DFT results

In₈Al₂AsPSb₈ in #21 was studied in PBEsol, where its calculated energy gap equals 0.00 eV.
Ti4SiGeW2C8 in Cm was studied in r2SCAN+rVV10 (remark: doubtful: it includes the strain energy of another functional's geometry), where its formation energy from the elements equals -0.03 eV atom⁻¹.
a (110)-oriented ZrTi₄Mn surface in #12 (7.8 Å film) was studied in PBEsol (remark: doubtful: the cells may differ in a second way, such as a distortion that only some of them made, so their differences needn't come from the stated change), where its work function equals 3.84 eV.
Within HSE06, a (100)-oriented Zr₂Zn₃ surface in #127 (6.5 Å film) is found to have a calculated energy gap of 0.00 eV.
The point defect v_{P}⁰ (6-fold site) in ZrFe₆P₄ in #187 (33-atom cell) was studied in r²SCAN (remark: doubtful), where its near-Fermi-level density of states (DOS, window half-width ≈ 0.4 eV) equals 0.579 states/eV per atom, its spin polarization around the Fermi energy equals -28.89 %, its net spin magnetization integrated over the cell equals 14.62 μ_B and its maximum local spin moment equals 2.374 μ_B.
Within r²SCAN, Mg₂YIn₃ in #12 is found to have a near-Fermi-level density of states (DOS, window half-width ≈ 0.4 eV) of 0.376 states/eV per atom.
Within optB88-vdW, the point defect v_{Rh}⁰ (12-fold site) in Y₃Rh₉Sn₃Si₂ in #189 (34-atom cell) is found to have a near-Fermi-level density of states (DOS, window half-width ≈ 0.4 eV) of 0.345 states/eV per atom.
The (010) surface of NbW in Amm2 (9.6 Å film) was studied in SOGGA, where its near-Fermi-level density of states (DOS, window half-width ≈ 0.2 eV) equals 1.048 states/eV per atom.
Within r2SCAN-L, the point defect Cu_{Al} in hcp Al (1 in 36) (remark: doubtful) is found to have a near-Fermi-level density of states (DOS, window half-width ≈ 0.4 eV) of 0.377 states/eV per atom.
Si₄As₃NO₂ in #1 was studied in HSE06, where its crystal density equals 3.534 g/cc, its ⟨dNN⟩ equals 1.860 Å, its lattice parameter a equals 5.523 Å, its unit cell dimension b equals 5.827 Å, its lattice constant c equals 6.197 Å and its average distance between N and its 3 nearest neighbours equals 1.766 Å.
The point defect S_{Se} in Zr₅Pb₃Se in #193 (1 in 4) was studied in LDA, where its near-Fermi-level density of states (DOS, window half-width ≈ 0.4 eV) equals 0.553 states/eV per atom.
Within r²SCAN, the point defect Biᵢ⁰ in Mg₂BiN in #166 (28-atom cell) is found to have a near-Fermi-level density of states (DOS, window half-width ≈ 0.4 eV) of 0.105 states/eV per atom.